First-principles data

Crystal & System & Theory & Remark & Core-level Si 2p binding-energy shift (relative to Si on Ga's site at charge +1) [eV] \\
\hline
gallium arsenide & Vac_As-Si_Ga pair, charge 0, atom: Si with 3 As at 2.45 to 2.46 Å, part of the defect & PBEsol ΔSCF on r2SCAN geometries & such values missed their lab check; one k-point can split like atoms by about 0.3 eV; the frozen core may make Si's shifts 10 to 20% too large; less sure, as charge may have moved towards the hole & -1.27 \\